Computed values

We ran HISS on Gd2Tl (space group P63/mmc) and found that its magnetic moment is 5.06 μB/atom.

When an isolated sheet of VSe2 (space group #64) (4-layer stack) is calculated with r2SCAN+D3(BJ), the magnetic moment is 0.33 μB/atom.

We ran PBEsol on Al2GaMn (space group #139) and found that its magnetic moment is 0.46 μB/atom.

We ran PBEsol on Co3Ru2 (space group #12) and found that its magnetic moment is 0.27 μB/atom.

We ran PBEsol on a (101) slab of Co2GdB2 (thickness of about 10 Å, with substitution of the outermost Co by Fe) and found that its magnetic moment is 1.39 μB/atom.

We ran r2SCAN on FeSO4 (100) (space group #31) (5.9-Å-thick slab) (remark: not the ground state) and found that its magnetic moment is 0.67 μB/atom.

When SmCoSb2 (space group P4/nmm) is calculated with PBEsol+SOC, the magnetic moment is 1.57 μB/atom.

We ran PBEsol on CrKS2 (10-10) (space group #164) (6.2-Å-thick slab) and found that its magnetic moment is 0.75 μB/atom.

When Ga3Ti5 (101) (space group #140) (11.1-Å-thick slab) is calculated with r2SCAN (remark: doubtful), the magnetic moment is 0.50 μB/atom.

When Pd4Mn (110) (space group #87) (4.3-Å-thick slab) is calculated with N12 (remark: not the ground state), the magnetic moment is 0.99 μB/atom.

We ran PBEsol on CrScAs2 (11-20) (space group #166) (5.6-Å-thick slab) and found that its magnetic moment is 0.74 μB/atom.

We ran r2SCAN on the (001) surface of CaMn4Ge6 (space group I-42m) (8.7 Å film) and found that its magnetic moment is 1.12 μB/atom.

When CrCuBaTe3 (010) (space group #11) (10.5-Å-thick slab) is calculated with optB88-vdW, the magnetic moment is 0.50 μB/atom.

When FeSr2O3 (space group #71) is calculated with PBEsol, the magnetic moment is 0.47 μB/atom.

When CoIrTi4 (space group #123) is calculated with PBEsol (remark: doubtful: the run may have ended in a false, metastable or unconverged electronic or spin state), the magnetic moment is 0.00 μB/atom.

We ran r2SCAN on Mn3Ge (space group P63/mmc) and found that its magnetic moment is 1.39 μB/atom. In the lab, Mn3Ge (D0_22, I4/mmm) shows a saturation moment per atom of 0.23 μB (298 K, composition Mn3.4Ge).